Computed values

monoclinic As2 Ba1 Sb1 in C2/m, No. 12, bismuth replacing antimony, 1 of 8 replaced | PET-MAD-S 1.6 (machine-learned potential) | energy of substitution: 0.17 eV
rhombohedral Rh2 Sn4 Zn1 in R-3m, No. 166, copper replacing zinc, 1 of 4 replaced | AM05 (remark: doubtful: it includes the strain energy of another functional's geometry) | energy of substitution: 0.41 eV
orthorhombic B4 Ir4 Rh1 Y2 in Fmmm, No. 69, palladium replacing iridium (site 1 of 2), 1 of 12 replaced | HSE06 | energy of substitution: 1.02 eV
cubic N2 O6 Zn1 in Pa-3, No. 205, silicon replacing nitrogen, 1 of 8 replaced | PBEsol | energy of substitution: -3.56 eV
Mg5ZnGa2 in P63/mmc, In substituting for Zn, 1 in 6 | HSE06 | energy of substitution: 0.33 eV
monoclinic As1 Cd2 Ge2 P3 in C2, No. 5, silicon replacing arsenic, 1 of 4 replaced | PBEsol (remark: doubtful) | energy of substitution: 1.22 eV
orthorhombic Ca1 Mo2 O4 in Imma, No. 74, vanadium replacing molybdenum, 1 of 8 replaced | HSE06 | energy of substitution: -2.65 eV
rhombohedral S1 Sb3 Te4 Y8 in R-3m, No. 166, silicon replacing antimony, 1 of 6 replaced | r2SCAN | energy of substitution: 0.38 eV
triclinic Hf2 Sc8 Zr1 in P-1, No. 2, tantalum replacing scandium (next to 2 Hf, 9 Sc and 1 Zr), 1 of 24 replaced | HSE06 | energy of substitution: 0.35 eV
orthorhombic Cu2 Ga1 Pt5 in Pbam, No. 55, silver replacing copper, 1 of 8 replaced | r2SCAN+rVV10+SOC (remark: doubtful: it includes the strain energy of another functional's geometry) | energy of substitution: 0.72 eV
monoclinic Al2 Ge1 O9 Ti2 in C2/m, No. 12, hydrogen replacing oxygen (site 3 of 7), 1 of 18 replaced | MACE-MPA-0 (machine-learned potential) | energy of substitution: 2.35 eV
InGa5N5Sb in P3m1, C substituting for N (site 3 of 5), 1 in 15 | r2SCAN+SOC | energy of substitution: 2.80 eV
orthorhombic BTO (BaTiO3) in C222_1, No. 20, strontium replacing barium (site 1 of 2), 1 of 6 replaced | r2SCAN+rVV10 | energy of substitution: 0.13 eV
Ta7Cu6 in R-3m, Zr substituting for Ta (12-fold site), 1 in 28 | PET-OMAD-S (machine-learned potential) | energy of substitution: 0.24 eV
HfGeO4 in C2/c, Pb substituting for Hf, 1 in 4 | mBEEF (remark: doubtful: it includes the strain energy of another functional's geometry) | energy of substitution: 9.19 eV
Al2SiSe in I-42d, As substituting for Si, 1 in 8 | LDA (remark: doubtful: it includes the strain energy of another functional's geometry) | energy of substitution: -0.47 eV
monoclinic Sb1 Sc3 Se2 in C2/c, No. 15, tellurium replacing selenium (site 1 of 2), 1 of 12 replaced | r2SCAN-L | energy of substitution: 0.96 eV
tetragonal Al1 N1 Ti1 in I-4m2, No. 119, chromium replacing titanium, 1 of 10 replaced | HSE06 | energy of substitution: 0.82 eV
La2BiO2 in I4/mmm, F substituting for O, 1 in 10 | PBEsol | energy of substitution: -0.33 eV
cubic La1 Li1 Pt1 Sn1 in F-43m, No. 216, silver replacing platinum, 1 of 8 replaced | r2SCAN | energy of substitution: 1.88 eV
tetragonal Al2 Co2 Ir1 Mn2 Pt1 in P-4m2, No. 115, iron replacing cobalt (site 1 of 2), 1 of 8 replaced | PBEsol | energy of substitution: 0.37 eV
LuO2 in C2/m, Ti substituting for Lu, 1 in 8 | r2SCAN | energy of substitution: 2.43 eV
trigonal Ca3 Cu4 Sr1 in P3m1, No. 156, palladium replacing copper (site 2 of 4), 1 of 16 replaced | HSE06 (remark: doubtful: it includes the strain energy of another functional's geometry) | energy of substitution: -1.29 eV
orthorhombic B4 Nb1 Ti2 in Immm, No. 71, tantalum replacing niobium, 1 of 5 replaced | SevenNet-0 (machine-learned potential) | energy of substitution: -0.07 eV